First-principles data

1. Ag2Ga2TeSe3 (C2): DFT-r2SCAN magnetic moment per atom 0.00 Bohr magnetons per atom
2. SbSiSe (Pnna): HSE06, with r²SCAN's spin-orbit correction calculated band gap energy Eg of the photodiode material 2.03 eV
3. tetragonal HgCu₂O₄ (I4₁/a): DFT-r2SCAN heat of formation -0.56 eV per atom
4. trigonal IrFeBr₆ (P-31c): r²SCAN+rVV10 phonon MFP at 50% of cumulative κL at 300 K from the Boltzmann transport equation with r2SCAN 25.9 nm, r2SCAN BTE 4ph share of heat-carrying phonon scattering at T = 300 K 7.4 %